Calculated properties

the reaction MoH2Cp2* → MoH2(cyclo[CCHCHCHCH])(Cp)* + H* on Si-terminated tetragonal MoSi2(112) precovered with 19.4 Mo per nm² (1.65 nm² cell) was studied in harmonic transition-state theory on optB88-vdW//rev-vdW-DF2 (remark: the same calculation in rev-vdW-DF2 missed its lab check on clean surfaces' barriers; an adsorbate's ring lies on the surface, and has nearly left its metal; an adsorbed state may be short-lived; may be too fast, as any rise to the separated fragments isn't counted), where its log10(kf/s⁻¹) at 200 °C equals 8.3, its log10(kf/s⁻¹) at 300 °C equals 9.0 and its log10(kf/s⁻¹) at 400 °C equals 9.6.
the reactant complex of the gas-phase abstraction Ir(EtCp)(CO)2 + O → Ir(cyclo[C(CH2CH2)CHCHCHCH])(CO)2 + OH (triplet) was studied in PW6B95-D3(BJ)//ωB97X-D3(BJ) (remark: not checked against measurements), where its ΔH(298 K) relative to separated reactants equals -58.2 kJ mol⁻¹.
An interstitial B atom in cubic Ga3AlP4 (P-43m) (an ordered alloy) was studied in DD-RSH-CAM (remark: a lower state may be missing; a charge may not be stable; this method missed its lab check), where its charge-state transition level (+/0) referenced to the VBM equals 1.65 eV, its charge-state transition level (+/0) under the CBM equals 0.73 eV, its charge-state transition level (0/-) referenced to the VBM equals 1.66 eV and its charge-state transition level (0/-) under the CBM equals 0.72 eV.
the short-circuited Ru(0001)/Pca2_1-ZrO2(001)/Ru(0001) heterostructure (8 cation planes thick, hcp Ru strained to fit the film, abrupt single-domain model, polarization counted from cubic fluorite, polarized from bottom to top, with one O moved from the film's outermost layer into the electrode at the top interface, one per 80 Å², neutral cell) was studied in r2SCAN+rVV10 (remark: not checked against measurements; the electrode is strained by up to 5.5%), where its defect-induced change in total Bader electron population of the bottom electrode's host atoms equals 0.06, its electron donation from the defect to the top electrode (TE) atoms by Bader partitioning equals -0.26, its Q_Bader (moved O) equals -0.94 e and its depth of the moved O inside the electrode, from its first metal plane equals 0.66 Å.
A surface O atom (bonded to H and 2 Zn; donating an H bond to O; 0.2 Å above the adsorbate-free surface's top heavy atom; one of 2 alike) beside intact adsorbed N2H4 on hydroxylated wurtzite ZnO(0001) with a bridging OH density of 5.6 × 10¹⁴ cm⁻² (coverage 0.92 per nm²) was studied in r2SCAN ΔSCF on r2SCAN+rVV10 geometries (remark: the slab has an unscreened polarization field; the slab's own field lowers the top's lines by roughly 0.2 eV against the substrate's; a bond of the surface opens), where its O 1s core-level binding energy (CLBE, from the surface's pre-adsorption vacuum level, aligned to one measured peak) equals 534.03 eV, its O 1s relative binding energy (substrate line set to zero) equals 0.76 eV and its initial-state contribution to the O 1s core-level shift relative to the substrate peak equals -0.16 eV.
A Sr–Zr defect pair (Sr_Hf–Zr_Hf) in monoclinic hafnium dioxide (P2_1/c) (charge -1, spin 1/2, about C1 symmetry, nucleus: Zr with 7 O at 1.94 to 2.29 Å, part of the defect, 3.84 Å from the atom with the most spin) was studied in PBEsol on HSE06 geometries (remark: the isotropic part is numerically unsure by about 3 MHz; the isotropic part lacks core polarization), where its isotropic hyperfine parameter a for zirconium-91 equals 0.15 MHz.
Within r2SCAN on HSE06 geometries, a Ga–Zr defect pair (Ga_Si–Zr_Si) in low quartz (silicon dioxide) (charge 0, spin 1/2, about C1 symmetry, nucleus: Si with 4 O at 1.61 to 1.63 Å, 3.21 Å from the atom with the most spin) (remark: HSE06, which gave the structure, may spread the hole too far) is found to have a Voronoi spin population of the atom of 0.000 electrons.
Within r2SCAN+rVV10 with spin–orbit coupling, Sn adatom on a freestanding InSe monolayer (remark: such values missed their lab check) is found to have a charge-state transition level (0/-) referenced to the VBM of 2.19 eV, a charge-state transition level (0/-) under the CBM of -0.14 eV and an ε(0/-1) vs. vacuum of -4.05 eV.
Within LDA, a SnSSe (S-Sn-Se from the bottom) on HfSe2 bilayer in AbC AbC stacking (sites lettered from the bottom, anions in capitals, strained to a common lattice) (remark: not checked against measurements; rough, as the gap is nearly or fully closed) is found to have a theoretical band gap of 0.1 eV.
An In atom (bonded to 6 O; 3.68 Å from the defect) at interstitial H (charge -1; as a hydroxyl; nearest metals Ga at 2.3 Å, Zn at 2.6 Å, In at 2.7 Å, Ga at 2.8 Å and In at 2.8 Å) in amorphous In-Ga-Zn oxide (In:Ga:Zn = 3:1:2) was studied in HSE06 on r2SCAN geometries (remark: such values missed their lab check, which had only other elements; a learned potential made the glass; it may ionize in a larger cell; metals trap two of the electrons, and in HSE06 such forms are almost never as stable as charge +1; the sign means little, as η is near 1), where its QCC C_Q for In-115 equals -187 MHz.
Mg diffusing by the vacancy mechanism in hexagonal vanadium aluminum carbide (P6_3/mmc) (on Al's site, paired with a vacancy of Al) was studied in r2SCAN (remark: not checked against measurements; activation energies built on it missed their lab check), where its Em in the (001) plane equals 0.92 eV and its highest saddle-point energy for solute jumps, relative to the most stable solute–vacancy pair equals 0.88 eV.
Within r2SCAN+rVV10, a C atom (bonded to 2 H, O and C; one of 4 alike) of intact adsorbed Hf(OEt)4 on amorphous Al2O3 with 7.2 OH per nm² (coverage 0.45 per nm²) (remark: one small patch, and a learned potential made the glass; the surface is metastable, as it has a lower form; a bond of the surface opens) is found to have a minimum C–H bond length of 1.10 Å, a longest C–H bond length of 1.11 Å, a r(C-O) of 1.39 Å, a bond distance R(C–C) of 1.52 Å and a perpendicular height above the outermost heavy atom of the adsorbate-free substrate of 2.2 Å.
An O atom (bonded to 1 In, 1 Ga and 1 Zn at 1.88 to 2.14 Å) in a-InGaZnO (In:Ga:Zn = 1:2:1) (defect-free, quenched sample 6) was studied in r2SCAN with semicore states (remark: such values missed their lab check; a learned potential made the glass), where its NQCC C_Q for ¹⁷O equals 2.03 MHz.
Within TASK on r2SCAN geometries, titanium-doped Zn2SnO4 (P4122) (Ti on 3.12% of Zn sites, 7.7 × 10²⁰ Ti atoms per cm³) (periodic array of neutral dopants, site beside 6 O, at the undoped r2SCAN lattice, no spin-orbit coupling) (remark: not checked against measurements) is found to have a mean position of the second-lowest majority-spin-channel Ti-d state in the conduction band with respect to the valence-band top of 4.13 eV, a bottom of the second-lowest majority-spin Ti d level in the conduction band above the valence band edge of 4.06 eV, a top of the second-lowest majority-spin Ti d-derived conduction-band level, measured from the valence band maximum of 4.20 eV, an occupation of the second-lowest Ti-d state within the conduction band (majority-spin channel) of 0.0 % and a share on Ti of the second-lowest majority-spin Ti d level in the conduction band of 82 %.
Within LDA, a bilayer of α-In2Se3-type Ga2Te3 (fourfold side up) on α-In2Se3-type Ga2Te3 (fourfold side down) in AbBcA CaBbC stacking (sites lettered from the bottom, anions in capitals) (remark: not checked against measurements; rough, as the gap is nearly or fully closed; a layer's own planes slip at some shifts, so it may keep its form only by symmetry; a layer's own planes begin to slip between the stable stackings) is found to have an energy relative to AbBcA BcAaB stacking of 28.17 meV per unit cell.
P42/nmc tetragonal Hf0.5Zr0.5O2:(Gd,F), Gd on 12.5% of cation sites, F on 6.25% of anion sites (stress-free, one quasi-random Hf14Zr14Gd4O60F4 cell) was studied in r2SCAN+rVV10, where its ρ equals 8.256 g/cm³ and its ω_eff of the polar phonons equals 217 cm⁻¹.
Within binary-encounter-Bethe (BEB) theory on G0W0 levels//ωB97X-D3(BJ), gaseous ZnHPh (name: hydrido(phenyl)zinc) (remark: not checked against measurements) is found to have an electron energy at the ionization cross section maximum of 74 eV.
Within HSE06, Zn incorporated on the Al sublattice in aluminum nitride (charge 0, spin 1/2, about C3v symmetry, nucleus: Al with 4 N at 1.87 to 1.90 Å, 1.9 Å from the atom with the most spin, mean of 3 alike) is found to have a ²⁷Al quadrupolar coupling constant of 4.86 MHz, an EFG asymmetry parameter η of 0.48, a Voronoi spin population of the atom of -0.003 electrons, a PAW-sphere s spin population of the atom of -0.003 electrons, a p-projected spin magnetization within the atom's PAW sphere of -0.004 electrons and an integrated d spin density inside the atomic PAW sphere of 0.003 electrons.
Within B3LYP-D4/C-PCM, the aqueous cleavage of the Si-O bond of Si(OH)2-O in the ring Si(OH)2O(SiH2O) (a cluster model of strained SiO2) by H2F3⁻ (3 further explicit waters, etchant at 1 mol/L, associative path) (remark: this method missed its lab check) is found to have a Gibbs free energy rise ΔG (25 °C, between the two barrier-defining points of ωB97M-V) of 21.6 kJ mol⁻¹.
An O atom (neighbours Ga at 1.88 Å (which has 5 O), Zn at 1.97 Å (4 O), Zn at 2.01 Å (4 O), Ga at 2.06 Å (5 O)) in a-InGaZnO (In:Ga:Zn = 2:3:1) (defect-free, quenched sample 5) was studied in r2SCAN (remark: not checked against measurements; a learned potential made the glass), where its initial-state O 1s core-level binding energy shift relative to the O average in the defect-free film equals 0.24 eV.
Within harmonic transition-state theory on rev-vdW-DF2, the reaction Ru(C2H5)Cp(CO)2* → Ru(C2H5)Cp(CO)* + CO* on Ru(10-15) precovered with 11.8 H per nm² (1.69 nm² cell) (remark: this method missed its lab check on clean surfaces' barriers; the saddle has no imaginary mode on a rigid slab; may be too fast, as any rise to the separated fragments isn't counted) is found to have a log10(kf/s⁻¹) at 200 °C of 10.5, a log10(kf/s⁻¹) at 300 °C of 10.9, a log10(kf/s⁻¹) at 400 °C of 11.1 and a log10(reaction probability per collision from the gas) at 300 °C, site blocking by the layer ignored of 0.0.
CuAl2 (I4/mcm) (C16 structure, in shear on (011) along [11-1], other stresses relaxed) was studied in r2SCAN, where its elastic strain energy per atom at a shear strain of 14% equals 36.1 meV atom⁻¹, its elastic strain energy per atom at a shear strain of 17.5% equals 57.8 meV atom⁻¹, its elastic strain energy per atom at a shear strain of 21% equals 82.5 meV atom⁻¹, its elastic strain energy per atom at a shear strain of 22.6% equals 94.4 meV atom⁻¹, its elastic strain energy per atom at a shear strain of 24.5% equals 108.3 meV atom⁻¹ and its elastic strain energy per atom at a shear strain of 28% equals 131.7 meV atom⁻¹.
The band of the Ge-H stretch of GeH bonded to three Ge (one mode per cell) at the reacting site after the step AsH3(g) → AsH2* + H* (at the two atoms of one dimer (bare Ge and bare Ge)) on clean Si(001)-2×1, with its top two layers of Ge (2.4 nm² cell) was studied in r2SCAN+rVV10 (remark: not checked against measurements; the product may have lower forms), where its surface-normal component of the infrared intensity per cell equals 18 km/mol.
C diffusion along the coincidence interface of Cu(111) with Ti(0001) (matched at 4:3 surface cells, rotated by 30°, Ti strained by -0.6% and -0.6%) was studied in PBEsol (remark: the same calculation in r2SCAN missed its lab check; an idealized interface; the defect probably lies lower away from the interface), where its C interstitial migration barrier along [-101] equals 0.25 eV and its C interstitial migration barrier along [1-21] equals 0.25 eV.
the reaction CH3C(C)O* → CH3CO* + C* on Pt(111) was studied in harmonic transition-state theory on r2SCAN+rVV10//rev-vdW-DF2 (remark: the same calculation in rev-vdW-DF2 missed its lab check on barriers), where its log10(kf/s⁻¹) at 200 °C equals 2.6, its log10(kf/s⁻¹) at 300 °C equals 4.4, its log10(kf/s⁻¹) at 400 °C equals 5.6 and its log10 of the reverse rate constant in s⁻¹ at 300 °C, per site at unit coverages equals 2.7.
A B–S defect pair (B_Ge–S_Ge) in germanium (at the measured lattice, charge 0, spin 1/2, about Cs symmetry, nucleus: Ge with 3 Ge at 2.42 to 2.43 Å, with the most spin) was studied in HSE06, where its Voronoi spin population of the atom equals 0.466 electrons, its PAW-sphere s spin population of the atom equals 0.053 electrons, its p-projected spin magnetization within the atom's PAW sphere equals 0.215 electrons and its integrated d spin density inside the atomic PAW sphere equals -0.001 electrons.
Within PBEsol on HSE06 geometries, a B–Mg defect pair (B_Si–Mg_Si) in 4H-silicon carbide (4H polytype, charge 0, spin 3/2, on the quasi-cubic site of Si and the quasi-cubic site of Si, about C1 symmetry) (remark: the ground state is unsure) is found to have a total boron spin population of 0.02 electrons, a total carbon spin population of 2.64 electrons, a total magnesium spin population of 0.13 electrons and a total silicon spin population of 0.21 electrons.
Within PBEsol ΔSCF on r2SCAN+rVV10 geometries, a surface O atom (bonded to Ti, and to Si of the adsorbate; accepting an H bond from O; 0.1 Å above the adsorbate-free surface's top heavy atom) beside the adsorbed product of the step O-H* + SiCl4 → O-SiCl3* + HCl on hydroxylated anatase TiO2(001), with 4.7 terminal OH per nm² (coverage 0.78 per nm²) (remark: its lab check passed, but had no case like this; the real surface's full reconstruction is left out; the product may have lower forms) is found to have an O 1s core-level binding energy (CLBE, from the surface's pre-adsorption vacuum level, aligned to one measured peak) of 536.91 eV and an O 1s relative binding energy (substrate line set to zero) of 1.22 eV.
Within r2SCAN-D4//ωB97X-D3(BJ), the metathesis reaction ReF6 + SiH2I2 → ReF5I + SiH2FI in the gas phase (remark: not checked against measurements; strong spin-orbit coupling is left out) is found to have an enthalpic barrier at 298 K from infinitely separated reactants along the doublet reaction path of 94.6 kJ mol⁻¹.
the aqueous cleavage of the Si-O bond of Si(OH)3-OSi(OH)2F (a cluster model of SiO2) by OH⁻ (3 further explicit waters, etchant at 1 mol/L, associative path) was studied in LC-ωPBE-D3(BJ)/SMD//B3LYP-D4 (remark: this method missed its lab check), where its ΔG(separated reactants → reactant complex) at 25 °C equals -39.2 kJ mol⁻¹, its Gibbs activation energy ΔG‡ of TS1 measured from the separate reactants (2 H transfers with formation of the Si-O bond, 25 °C) equals 26.5 kJ mol⁻¹, its G_rel of the intermediate (adduct, 25 °C, separated reactants as reference) equals -1.6 kJ mol⁻¹, its free energy of the second transition state (Si–O bond breaking) relative to the isolated reactants at 25 °C equals 17.6 kJ mol⁻¹ and its ΔG(separated reactants → product complex) at 25 °C equals -19.3 kJ mol⁻¹.
A Sn–H defect pair (Sn_Ge–H_i) in zinc-blende SiGe (an ordered alloy, charge 0, spin 1/2, about C3v symmetry, nucleus: Si with 3 Ge at 2.39 to 2.40 Å and 1 Sn at 2.55 Å, 2.55 Å from the atom with the most spin, mean of 3 alike) was studied in HSE06 (remark: this charge is never the stable one; sensitive to the k-mesh), where its Voronoi spin population of the atom equals 0.033 electrons, its PAW-sphere s spin population of the atom equals 0.001 electrons, its p-projected spin magnetization within the atom's PAW sphere equals 0.009 electrons and its integrated d spin density inside the atomic PAW sphere equals 0.002 electrons.
substitutional Ta at the Al site 2.1 Å below the Al/Ru-terminated RuAl(110) surface was studied in rev-vdW-DF2, where its Ta height above the topmost atoms of the clean surface equals -2.05 Å, its Δr(Ta) relative to the lattice site equals 0.07 Å, its d_min(Ta–Ru) equals 2.61 Å, its d_min(Ta–Al) equals 2.99 Å, its q_Bader(Ta) equals 1.25 e and its maximum host-atom displacement equals 0.09 Å.